Ni3Fe [R-3m], ε_[11-20] = +2%, uniaxial by LDA -> net spin moment 1.0 μB per atom; vs lab value: unstrained Ni3Fe (Cu3Au type, Pm-3m): saturation moment per atom 1.2 μB (0 K, ordered state)
zinc tin trioxide (ZnSnO3) [C2/m], ε_[001] = -3%, uniaxial by MACE-MPA-0 (machine-learned potential) -> ΔE vs. the undeformed cell 3.800 meV atom⁻¹, uniaxial stress σ (positive in tension) -3.073 GPa
aktashite (Cu6Hg3As4S12) by PBEsol -> computed band gap 0.4 eV
TiVO4 [I-4m2] by PBEsol -> a-axis lattice constant 3.743 angstrom, lattice constant c 9.362 angstrom, crystal density 4.122 g/cm^3, ⟨dNN⟩ 1.909 angstrom, shortest O nearest-neighbour distance 1.902 angstrom, largest O–ligand distance in the first coordination shell 2.005 angstrom